formula & case & functional & remark & core-level Hf 4f7/2 binding energy (from the vacuum level of the adsorbate-free surface, calibrated to one measured line) [eV] \\
\hline
(001)-oriented monoclinic HfO2 after surface hydroxylation (7.6 × 10¹⁴ OH/cm² in bridging sites) & surface Hf atom (bonded to 6 O, and to O of the adsorbate; 1.1 Å below the adsorbate-free surface's top heavy atom) beside intact adsorbed H2O, surface coverage 0.95 nm⁻² & r²SCAN ΔSCF on r²SCAN+rVV10 geometries & its lab check passed, but had no case like this; its calibration, in a metal, may not carry over; less sure for a transition metal in a compound & 21.50 \\
clean rutile TiO2(110) surface & Hf atom (in C6H18HfN3; bonded to 3 N, and to 3 O of the surface) of reacted Hf(NMe2)4 (split into C6H18HfN3 (on O and Ti) and C2H6N (on Ti)), surface coverage 0.87 nm⁻² & HSE06 ΔSCF on r²SCAN+rVV10 geometries & its lab check passed, but had no case like this; its calibration, in a metal, may not carry over; other products may be lower; less sure for a transition metal in a compound & 22.09 \\